First-principles data

Within DFT (r2SCAN), the Σ49 (9-14)[11-2] symmetric tilt grain boundary in fcc Ir is found to have a shortest Ir-Ir distance of 2.36 Å.

IrP₂ (#14) was studied in rev-vdW-DF2, where its shortest Ir-Ir distance equals 2.873 Å, its shortest Ir-P distance equals 2.334 Å and its shortest P-P distance equals 2.237 Å.